Simulation summary

formula  system  method  remark  result
fluorinated wurtzite ZnO(10-10), with 11.9 F per nm²  surface Zn atom (bonded to 2 O and F, and to F of the adsorbate; 2.6 Å below the adsorbate-free surface's top heavy atom) beside reacted MoF6 (split into F5MoO (with O from the slab, on Zn) and F (on Zn)), coverage 0.75 per nm²  r2SCAN ΔSCF on r2SCAN+rVV10 geometries  its lab check passed, but had no case like this; the surface is metastable, as it has a lower form; other products may be lower  E_B(Zn 2p3/2) − E_B(substrate Zn 2p3/2) 0.63 eV; Zn 2p3/2 XPS shift due to initial-state effects, measured from the substrate's own peak 0.15 eV; final-state term of ΔE_B(Zn 2p3/2) relative to the substrate peak 0.48 eV
clean (100)-oriented TiN surface  Zn atom (bonded to 2 C, and to N of the surface) of intact adsorbed ZnMe2, coverage 0.86 × 10¹⁴ cm⁻²  r2SCAN ΔSCF on r2SCAN+rVV10 geometries  not checked against measurements  core-level Zn 2p3/2 binding-energy shift (relative to Zn bonded to 2 C in gaseous ZnMe2, after adding the adsorbate-free surface's work function) -3.91 eV; initial-state part of the Zn 2p3/2 shift (relative to Zn bonded to 2 C in gaseous ZnMe2, after adding the adsorbate-free surface's work function) -0.77 eV; final-state (screening) part of the Zn 2p3/2 shift (relative to Zn bonded to 2 C in gaseous ZnMe2, after adding the adsorbate-free surface's work function) -3.14 eV
bare AlN(10-10)  Zn atom (in C2H5Zn; bonded to C, and to N of the surface) of the adsorbed product of the step ZnEt2 → ZnEt* + Et*, coverage 1.08 per nm²  r2SCAN ΔSCF on r2SCAN+rVV10 geometries  not checked against measurements; the product may have lower forms  Zn 2p3/2 CLS relative to Zn with 2 C neighbors in gaseous Zn(C2H5)2 -0.88 eV; initial-state part of the Zn 2p3/2 shift (relative to Zn bonded to 2 C in gaseous ZnEt2) 0.61 eV; final-state (screening) part of the Zn 2p3/2 shift (relative to Zn bonded to 2 C in gaseous ZnEt2) -1.49 eV
(100) surface of Si₀.₅Ge₀.₅ with each dimer capped by OH at silicon and H at germanium, the groups alternating sides along the row  Zn atom (in C2H5Zn; bonded to C, and to O and Ge of the surface) of reacted ZnEt2 (split into C2H5Zn (on Ge and O) and C2H5 (on Si)), coverage 0.82 × 10¹⁴ cm⁻²  HSE06 ΔSCF on r2SCAN+rVV10 geometries  not checked against measurements; one random arrangement of the alloy; other products may be lower  Zn 2p3/2 CLS relative to Zn with 2 C neighbors in gaseous Zn(C2H5)2 -1.92 eV
amorphous HfO₂ bearing 6.7 fluorine atoms per square nanometer  Zn atom (bonded to 2 C, and to Hf of the surface) of intact adsorbed ZnEt2, coverage 0.84 × 10¹⁴ cm⁻²  PBEsol ΔSCF on r2SCAN+rVV10 geometries  not checked against measurements; one small patch, and a learned potential made the glass; the surface is metastable, as it has a lower form; a bond of the surface opens  Zn 2p3/2 CLS relative to Zn with 2 C neighbors in gaseous Zn(C2H5)2 -0.80 eV